Simulation summary

compound & case & functional & remark & thermochemical threshold energy at 0 K [eV] \\
\hline
Cl⁻ production by DEA to gas-phase InCl2I with InClI as the neutral fragment & - & B2GP-PLYP-D3(BJ)//ωB97X-D3(BJ) & not checked against measurements & 0.04 \\
gas-phase dissociative ionization e⁻ + MeNH2 → CH2NH2 + H⁺ + 2 e⁻ & parent molecule: methylamine & r²SCAN-D4//ωB97X-D3(BJ) & - & 17.31 \\
gas-phase dissociative electron attachment e⁻ + SnCl2(NCMe) → SnCl(NCMe) + Cl⁻ & NCMe: acetonitrile & r²SCAN-D4//ωB97X-D3(BJ) & not checked against measurements & 0.50 \\
electron ionization of gaseous Sc(OH)2 with neutral loss of Sc(OH) to leave OH⁺ and 2 free electrons & - & ωB97M-V//ωB97X-D3(BJ) & not checked against measurements; spin-contaminated & 18.03 \\
appearance of Br⁺ from gaseous SOBr under electron impact (co-products: SO + 2 e⁻) & - & B2GP-PLYP-D3(BJ)//ωB97X-D3(BJ) & not checked against measurements & 13.37 \\
gas-phase dissociative electron attachment e⁻ + Si(NH2)(OMe) → Si(NH2) + OCH3⁻ & - & PBE0-D3(BJ)//ωB97X-D3(BJ) & not checked against measurements & 2.98 \\
gas-phase ion-pair dissociation e⁻ + IrBr(CO) → Ir(CO)⁺ + Br⁻ + e⁻ & - & r²SCAN-D4//ωB97X-D3(BJ) & not checked against measurements & 8.40 \\
appearance of F⁺ from gaseous CHF2CF2CHF2 under electron impact (co-products: CHF2CF2CHF + 2 e⁻) & parent molecule: 1,1,2,2,3,3-hexafluoropropane & B2GP-PLYP-D3(BJ)//ωB97X-D3(BJ) & this method's mean absolute error is over its lab check's limit & 22.27 \\
gas-phase dissociative ionization e⁻ + InMe2(hfac) → InMe2⁺ + hfac + 2 e⁻ & hfac: hexafluoroacetylacetonato & ωB97M-V//ωB97X-D3(BJ) & not checked against measurements & 10.26 \\
gas-phase dissociative ionization e⁻ + RuMe(CO) → RuMe + CO⁺ + 2 e⁻ & - & ωB97M-V//ωB97X-D3(BJ) & not checked against measurements & 16.06 \\
the gas-phase dissociative electron attachment e⁻ + AcOnBu → CH3CH2CH2CH2O + CH3CO⁻ & parent molecule: butyl acetate & ωB97M-V//ωB97X-D3(BJ) & not checked against measurements & 3.80 \\
gas-phase dissociative electron attachment e⁻ + GeMe3(vinyl) → GeMe3⁻ + C2H3 & - & ωB97M-V//ωB97X-D3(BJ) & not checked against measurements & 2.56 \\
gas-phase dissociative ionization e⁻ + GaMe2(NEt2) → GaMe2⁺ + NEt2 + 2 e⁻ & - & B2GP-PLYP-D3(BJ)//ωB97X-D3(BJ) & not checked against measurements & 9.34 \\
gas-phase dissociative ionization e⁻ + SiMe3(acac) → SiMe3 + acac⁺ (rearranged) + 2 e⁻ & acac: acetylacetonato & PBE0-D3(BJ)//ωB97X-D3(BJ) & not checked against measurements & 12.38 \\
gas-phase dissociative ionization e⁻ + Et2O → CH3CH2OCH2⁺ + CH3 + 2 e⁻ & parent molecule: diethyl ether & r²SCAN-D4//ωB97X-D3(BJ) & - & 10.28 \\
gas-phase ion-pair formation e⁻ + GeMe3(O2CH) → GeMe3⁺ + O2CH⁻ + e⁻ & - & ωB97M-V//ωB97X-D3(BJ) & not checked against measurements & 7.35 \\